Q: What does r2SCAN meta-GGA give for the C_O defect in baddeleyite (ZrO2) (three-coordinate oxygen site, defect charge -2)?
A: The minimum carbon–zirconium separation r_min is 2.03 Å, the radial force constant of the shortest C–Zr pair is 13.9 eV/Å², the C–Zr distance to the 2nd nearest Zr atom is 2.04 Å, the k_stretch(C–Zr) for the 2nd closest Zr atom to C is 12.2 eV/Å², the d(C–Zr) for the 3rd nearest Zr atom is 2.10 Å and the C–Zr bond-stretching force constant k (3rd closest Zr atom) is 8.4 eV/Å².